{"compound": "the fourth intermediate in the aqueous cleavage of the Si-N bond of Si(NHSiH3)2F-NHSiH3 (a cluster model of silicon nitride) by F⁻", "system": "3 further explicit waters, etchant at 1 mol/L, associative path; at this point: adduct", "method": "B3LYP-D4/C-PCM", "internuclear distance of the scissile Si–N bond to the leaving group [angstrom]": 2.142, "length of the new Si-O bond [angstrom]": 1.750, "bond angle between the newly attached and departing groups [degrees]": 86}
{"compound": "the intermediate in the aqueous cleavage of the Si-N bond of Si(NHSiH3)2(NH2)-NH2 (a cluster model of silicon nitride) by H3PO4", "system": "3 further explicit waters, etchant at 1 mol/L, associative path; at this point: adduct", "method": "B3LYP-D4/C-PCM", "internuclear distance of the scissile Si–N bond to the leaving group [angstrom]": 1.986, "length of the new Si-O bond [angstrom]": 1.670, "bond angle between the newly attached and departing groups [degrees]": 85}
{"compound": "second intermediate in the aqueous cleavage of the Si-N bond of Si(OSiH3)2(OH)-NHSiH3 (a cluster model of silicon oxynitride) by water (helped by H3PO4)", "system": "3 further explicit waters, etchant at 1 mol/L, associative path; at this point: adduct", "method": "B3LYP-D4/C-PCM", "internuclear distance of the scissile Si–N bond to the leaving group [angstrom]": 2.040}
{"compound": "fourth transition state in the aqueous cleavage of the Si-N bond of SiH(NH2)2-NHSiH3 (a cluster model of hydrogen-rich nitride or polysilazane) by HF2⁻", "system": "3 further explicit waters, etchant at 1 mol/L, associative path; at this point: Si-N breaks", "method": "B3LYP-D4/C-PCM", "internuclear distance of the scissile Si–N bond to the leaving group [angstrom]": 2.584, "absolute value of the imaginary frequency [1/cm]": 108}